First-principles data

Crystal & Symmetry & System & Method & Result & experiment \\
\hline
ZnI2 & P-3m1 & - & HSE06+D3 & theoretical bandgap energy 2.9 eV & ZnI2 (I41/acd): band gap = 4.75 eV \\
Cd2HgZnTe3S & Pmm2 & - & r2SCAN & hole conductivity effective mass (directional harmonic mean) 0.462 m0; maximum phonon frequency at Γ (simulation cell) 254.3 1/cm & - \\
In2Al2GaSb4As & Imm2 & - & r2SCAN+D3(BJ)-ATM+SOC & hole conductivity effective mass (directional harmonic mean) 0.078 m0 & - \\
In5P2As2Sb & Cm & +1.6% uniaxial deformation along [100] & PBEsol & mean atomic volume 28 Å^3/atom & - \\